Simulation summary

Compound & Case & Theory & Remark & Result \\
\hline
amorphous-phase Ga2O3 & Ga atom (bonded to 6 O at 1.95 to 2.13 Å), quenched structure 5, no defects & r²SCAN & such values missed their lab check; a learned potential made the glass; the sign means little, as η is near 1 & C_Q (e²qQ/h) of ⁷¹Ga -3.9 MHz; quadrupolar asymmetry 0.96 \\
a-InZnO (In:Zn = 1:3) & Zn atom (with a share of the trapped electrons; neighbours O at 1.94 and 2.10 Å; H at 1.89 Å; nearest metal Zn at 2.47 Å; 1.53 Å from the defect) at an O vacancy holding one H (charge -1; as H on metal; the missing O was bonded to 1 In and 3 Zn; nearest metals Zn at 1.5 Å, Zn at 1.9 Å, In at 2.2 Å, Zn at 2.7 Å and Zn at 2.9 Å) & r²SCAN & not checked against measurements; a learned potential made the glass; it may ionize in a larger cell; metals trap two of the electrons, and in HSE06 such forms are almost never as stable as charge +1; without the cell's charged background, about 0.2 eV higher per unit of positive charge; with the core hole its sign may differ & Zn 1s XPS binding energy shift (initial-state approximation) referenced to the mean of all Zn sites in the defect-free film 1.16 eV; change in the atom's initial-state Zn 1s binding energy on introducing the defect 0.78 eV \\
silver replacing one titanium atom 0.6 Å below the C54 TiSi2(131) surface terminated by silicon and titanium & a < b < c setting & rev-vdW-DF2 & this method missed its lab check on pure metals & E_sub (Ag replacing Ti, solid Ag and Ti as references) 2.15 eV; energy of the impurity at this site relative to the same kind of site 4.6 Å deep (negative means more stable here) -0.86 eV \\
rock salt GaN with Zn on 16.7% of the cation sites and Sn on 16.7% of the cation sites & stress-free, one quasi-random Ga32Zn8Sn8N48 cell & r²SCAN & the same calculation in r2SCAN+rVV10 missed its lab check & relative energy (wurtzite phase = 0) 742.4 meV per formula unit \\